DFT-r2SCAN gives chlorine incorporated in place of oxygen in a low-density amorphous InGaZnO$_4$ network (mass density 5.53 g/cm³) (average over sites, Fermi energy at the conduction band bottom, with respect to ½Cl$_2$ and ½O$_2$) (remark: a learned potential made the glass; not checked against measurements; some of its traps are shallow in r2SCAN, and may ionise in a larger cell) an E$_f$ (q = -1) of 2.36 eV.